compound	space group	method	result
Ni2Sr3P3	Cmcm, No. 63	DFT-r2SCAN	imaginary part of the interband dielectric function at 3 eV 7.1; imaginary part of the interband dielectric function at 5 eV 6.5
A15 PdV3	-	DFT-r2SCAN	imaginary part of the interband dielectric function at 0.5 eV 127; imaginary part of the interband dielectric function at 0.75 eV 73; imaginary part of the interband dielectric function at 1 eV 58; imaginary part of the interband dielectric function at 1.25 eV 55; imaginary part of the interband dielectric function at 1.5 eV 50; imaginary part of the interband dielectric function at 2 eV 35
ThCaB8	Cmmm, No. 65	DFT-r2SCAN	imaginary part of the interband dielectric function at 3 eV 6.3; imaginary part of the interband dielectric function at 5 eV 8.7
Ni3Ca2Ge2	Pmma, No. 51	DFT-r2SCAN	imaginary part of the interband dielectric function at 3 eV 7.0; imaginary part of the interband dielectric function at 5 eV 6.2
Mg6NbGa12	R-3	DFT-r2SCAN	imaginary part of the interband dielectric function at 0.5 eV 202; imaginary part of the interband dielectric function at 0.75 eV 123; imaginary part of the interband dielectric function at 1 eV 85; imaginary part of the interband dielectric function at 1.25 eV 66; imaginary part of the interband dielectric function at 1.5 eV 51; imaginary part of the interband dielectric function at 2 eV 33
AlNbFe2	P4/mmm, No. 123	DFT-r2SCAN	imaginary part of the interband dielectric function at 3 eV 20; imaginary part of the interband dielectric function at 5 eV 10
Ga4Ta2Zr	I4/mmm, No. 139	DFT-r2SCAN	imaginary part of the interband dielectric function at 3 eV 18; imaginary part of the interband dielectric function at 5 eV 12
Nb2GaSb3	P-4m2	DFT-r2SCAN	imaginary part of the interband dielectric function at 0.5 eV 16; imaginary part of the interband dielectric function at 0.75 eV 24; imaginary part of the interband dielectric function at 1 eV 14; imaginary part of the interband dielectric function at 1.25 eV 13; imaginary part of the interband dielectric function at 1.5 eV 13; imaginary part of the interband dielectric function at 2 eV 18
InNi2Nb2	P4/mbm, No. 127	DFT-r2SCAN	imaginary part of the interband dielectric function at 3 eV 18; imaginary part of the interband dielectric function at 5 eV 9.9
SnGaCa2	P2_1/m, No. 11	DFT-r2SCAN	imaginary part of the interband dielectric function at 3 eV 14; imaginary part of the interband dielectric function at 5 eV 6.4
CuY8Te4Se3	R-3m, No. 166	r2SCAN+rVV10	imaginary part of the interband dielectric function at 0.5 eV 40; imaginary part of the interband dielectric function at 0.75 eV 35; imaginary part of the interband dielectric function at 1 eV 21; imaginary part of the interband dielectric function at 1.25 eV 13; imaginary part of the interband dielectric function at 1.5 eV 8.5; imaginary part of the interband dielectric function at 2 eV 5.0
GaRuCa2N	P4/mmm, No. 123	DFT-r2SCAN	imaginary part of the interband dielectric function at 0.5 eV 38; imaginary part of the interband dielectric function at 0.75 eV 64; imaginary part of the interband dielectric function at 1 eV 36; imaginary part of the interband dielectric function at 1.25 eV 32; imaginary part of the interband dielectric function at 1.5 eV 25; imaginary part of the interband dielectric function at 2 eV 15
Mg4Pt2Cu	R-3m	DFT-r2SCAN	imaginary part of the interband dielectric function at 3 eV 7.8; imaginary part of the interband dielectric function at 5 eV 3.9
Ca3Ga4Ge4	C2/m	DFT-r2SCAN	imaginary part of the interband dielectric function at 0.5 eV 39; imaginary part of the interband dielectric function at 0.75 eV 20; imaginary part of the interband dielectric function at 1 eV 19; imaginary part of the interband dielectric function at 1.25 eV 14; imaginary part of the interband dielectric function at 1.5 eV 14; imaginary part of the interband dielectric function at 2 eV 20
Al3GaAg4Ca2	P-4m2, No. 115	DFT-r2SCAN	imaginary part of the interband dielectric function at 3 eV 3.5; imaginary part of the interband dielectric function at 5 eV 4.7
Y2As	Cmcm	r2SCAN+rVV10	imaginary part of the interband dielectric function at 3 eV 8.6; imaginary part of the interband dielectric function at 5 eV 7.7